1. the gas-phase ligand exchange MoOCl4 + In(CH3)3 → MoO(CH3)Cl3 + In(CH3)2Cl: PW6B95-D3(BJ)//ωB97X-D3(BJ) (remark: not checked against measurements; part of the path wasn't followed, so the barrier may be higher) H(TS) − ΣH(isolated reactants) at 298 K for the singlet path -22.1 kJ/mol
2. amorphous In-Ga-O with In:Ga = 3:1, In atom (bonded to 5 O; 2.59 Å from the defect) at interstitial H (charge +1; as a hydroxyl; nearest metals In at 2.4 Å, In at 2.6 Å, Ga at 2.8 Å, In at 2.8 Å and In at 3.0 Å): HSE06 on r2SCAN geometries (remark: such values missed their lab check, which had only other elements; a learned potential made the glass; includes a lasting rearrangement of the glass) ¹¹⁵In NMR quadrupolar coupling parameter C_Q -188 MHz
3. IrSi (space group Pnma), interstitial Au: PBEsol on r2SCAN geometries (remark: not checked against measurements; it pushes an atom of Ir off its site) solution energy of Au relative to bulk Au 2.76 eV
4. amorphous Ga-Zn-O with Ga:Zn = 1:2, O atom (bonded to 2 Ga and 1 Zn at 1.85 to 2.01 Å), defect-free, quenched sample 4: HSE06 on r2SCAN geometries (remark: such values missed their lab check; a learned potential made the glass) nuclear quadrupole coupling constant C_Q of ¹⁷O 4.41 MHz